{"formula": "cubic GaAs", "case": "pair made of boron at the gallium position and an arsenic antisite on the gallium site, defect charge of +2", "xc": "r2SCAN", "remark": "such values missed their lab check, which had only other elements; one k-point can split like atoms by about 0.3 eV", "initial-state chemical shift of the Ga 2p binding energy with respect to the defect-free host, averaged over 2 atoms located 3.4 Å from the center of the defect [eV]": 0.57, "initial-state chemical shift of the Ga 2p binding energy with respect to the defect-free host, averaged over 2 atoms located 4.4 Å from the center of the defect [eV]": 0.42, "initial-state chemical shift of the Ga 2p binding energy with respect to the defect-free host, averaged over 2 atoms located 5.2 Å from the center of the defect [eV]": 0.35, "initial-state Ga 2p core-level binding energy shift relative to the pristine crystal for an atom 5.9 Å from the defect center [eV]": 0.40}
{"formula": "clean Ge(100)-p(2×2) surface with asymmetric dimers", "case": "F atom (bonded to C; F-C 1.37 Å; one of 4 alike) of intact adsorbed hexafluorobutadiene, surface coverage 0.78 nm⁻²", "xc": "HSE06 ΔSCF on r2SCAN+rVV10 geometries", "remark": "not checked against measurements", "F 1s binding energy shift with respect to the F–C (1.31 Å) F of the free C₄F₆ molecule [eV]": -3.76}
{"formula": "As vacancy with extra F near the As-terminated In₀.₅Ga₀.₅As(001)/Al₂O₃ interface", "case": "1.1 Å below the upper Al₂O₃/As-terminated In₀.₅Ga₀.₅As(001) interface (interface 1), in the In₀.₅Ga₀.₅As", "xc": "TASK", "remark": "one site in one model; a metastable level in HSE06; the same calculation in HSE06 missed its lab check", "E(+2/+1) − EV, with EV of In₀.₅Ga₀.₅As [eV]": 0.57, "E(+1/0) − EV, with EV of In₀.₅Ga₀.₅As [eV]": 0.18}
{"formula": "Mo₃Al", "sg": "Pm3̄n", "case": "zirconium diffusion via vacancies, on the Mo sublattice, in a pair with one Mo vacancy", "xc": "r2SCAN", "remark": "not checked against measurements", "solute–vacancy binding energy (positive = attractive) [eV]": 0.72}
{"formula": "amorphous gallium-zinc oxide (1:1 Ga:Zn)", "case": "Ga atom (with a share of the trapped electrons; neighbours O at 1.88, 1.91 and 1.92 Å; nearest metal Ga at 2.54 Å; 1.66 Å from the defect) at an O vacancy (charge 0; the missing O was bonded to 2 Ga and 1 Zn; nearest metals Ga at 1.5 Å, Ga at 1.7 Å, Zn at 2.5 Å, Ga at 3.5 Å and Ga at 3.8 Å)", "xc": "LAK ΔSCF on r2SCAN geometries", "remark": "not checked against measurements; a learned potential made the glass", "Ga 2p core-level binding energy shift relative to the Ga average in the defect-free film [eV]": 0.01}
{"formula": "tetragonal HfO₂:Sr,Nb (P42/nmc, 6.25% Sr and 12.5% Nb relative to all cations)", "case": "fully relaxed Hf₂₆Nb₄Sr₂O₆₄ supercell, one special quasi-random structure", "xc": "r2SCAN+rVV10", "remark": "the tetragonal cell is distorted, and is tetragonal only on average", "density ρ [g/cc]": 9.446, "effective polar optical phonon frequency [1/cm]": 222}
{"formula": "beta-Si₃N₄", "sg": "P6₃/m", "case": "niobium at the silicon position, charge 0, spin 1/2, about Cs symmetry, nucleus: Si with 4 N at 1.69 to 1.74 Å, 3.03 Å from the atom with the most spin, mean of 2 alike", "xc": "r2SCAN on HSE06 geometries", "remark": "the isotropic part lacks core polarization", "isotropic hyperfine interaction with the ²⁹Si nucleus [MHz]": -39.3, "²⁹Si anisotropic hyperfine parameter b (with A∥ = a + 2b) [MHz]": -2.43}
{"formula": "Ti_1 on bare monoclinic HfO₂(1̄11)", "case": "adsorption only, no surface reaction", "xc": "PBEsol", "remark": "the same calculation in r2SCAN+rVV10 missed its lab check; rests on an intact structure that is metastable against reacting with the surface", "−E_ads, relative to the free atom (positive for stable adsorption) [eV]": 3.18}
{"formula": "bare (11̄02) surface of α-Al₂O₃", "case": "Cl atom (bonded to Al of the surface; accepting an H bond from O) of reacted HCl (split into Cl (on Al) and H (on O)), surface coverage 0.82 nm⁻²", "xc": "PBEsol ΔSCF on r2SCAN+rVV10 geometries", "remark": "its lab check passed, but had no case like this; other products may be lower", "Cl 2p3/2 binding energy (referenced to the vacuum level of the adsorbate-free surface, calibrated to one measured line) [eV]": 203.68}
{"formula": "antiparallel bilayer of CdI2-type ZnBr2 on PtSe2 in AbC CbA stacking", "case": "anion positions in capital letters, lowest plane first, strained to remove the lattice mismatch", "xc": "optB86b-vdW", "remark": "not checked against measurements; sensitive to the choice of valence shells", "energy difference relative to the AbC AcB stacking configuration [meV per unit cell]": 62.64, "van der Waals gap (distance between facing atomic planes) [Å]": 3.775}
{"formula": "a-In–Ga–Zn–O with cation ratio In:Ga:Zn = 1:1:2", "case": "O atom (bonded to 1 In, 1 Ga and 1 Zn; 3.09 Å from the defect) at interstitial H (charge -1; as H on metal; nearest metals Zn at 1.6 Å, Ga at 1.8 Å, Zn at 2.9 Å, Ga at 3.0 Å and Ga at 3.3 Å)", "xc": "LAK on r2SCAN geometries", "remark": "such values missed their lab check; a learned potential made the glass; usually not the lowest form at this charge; includes a lasting rearrangement of the glass", "nuclear quadrupole coupling constant C_Q of ¹⁷O [MHz]": 4.17}
{"formula": "α-cristobalite SiO₂(101) at a hydroxyl coverage of 4.9 nm⁻² (one OH per silanol Si)", "case": "reaction In-O-H* + InMe3 → In-O-InMe2* + CH4 (next cycle's ligand exchange; following O-H* + InMe3 → O-InMe2* + CH4 and then O-InMe2* + H2O → O-InMe(OH)* + CH4 and then O-InMe(OH)* + H2O → O-In(OH)2* + CH4; the grafted In is bonded to one O and one OH of the surface), cell area 1.63 nm²", "xc": "rev-vdW-DF2//r2SCAN+rVV10", "remark": "not checked against measurements; the reference surface relaxed to a lower form; the starting fragment isn't quite the equation's", "adsorption energy E_ads of the reactant (negative = exothermic) [eV]": -0.68}
{"formula": "aqueous In–Sb oxidation reaction between Br₂ and the In(OH)₂(H₂O)–SbH₂ molecular cluster model of InSb", "case": "multistep oxidation in 1 M etchant with 3 extra explicit solvent waters", "xc": "ωB97M-V/C-PCM//B3LYP-D4", "remark": "this method missed its lab check; no saddle was found, so a constrained structure stands in for it; in ωB97M-V/SMD it lies below a neighboring minimum, so is no barrier from that side; includes the metal's uptake of water; the metal may hold too few waters", "Gibbs free energy of TS2 (Sb–O bond formation) relative to the separated reactants at 25 °C [kJ mol⁻¹]": -183.1}
{"formula": "Hf", "sg": "P6₃/mmc", "case": "lanthanum diffusion via vacancies, on the Hf sublattice, in a pair with one Hf vacancy", "xc": "optB86b-vdW on r2SCAN geometries", "remark": "not checked against measurements", "migration energy for three-dimensional diffusion [eV]": 1.11, "energy of the highest solute–vacancy exchange transition state above the lowest-energy solute–vacancy pair [eV]": 0.08, "solute–vacancy binding energy (positive = attractive) [eV]": 0.48}
{"formula": "sinoite (Si₂N₂O)", "case": "pair made of an oxygen monovacancy and aluminum at the silicon position, ground-state configuration in each charge state", "xc": "r2SCAN", "remark": "not checked against measurements", "ε(+/-) − Ev [eV]": 1.45, "pressure coefficient of ε(+1/-1) − EV [meV/GPa]": -19, "linear pressure coefficient of E_CBM − ε(+1/-1) [meV/GPa]": 85}
{"formula": "amorphous CaMgSi₂O₆ with one added Mo atom", "case": "charge +3, Fermi level at the gap centre, ⟨lowest-energy site⟩ averaged over the simulation cells", "xc": "r2SCAN", "remark": "not checked against measurements; a learned potential made the glass", "solution energy relative to bulk Mo [eV]": 1.27, "incorporation energy relative to an isolated Mo atom [eV]": -4.35}